First-principles data

[r2SCAN] TaGa in P4/mmm: minimal coincident interface area (MCIA) with ZnO(0001) at 2% tolerance = 45 Å², misfit strain for the best simple lattice match to ZnO(0001) = 14.6 %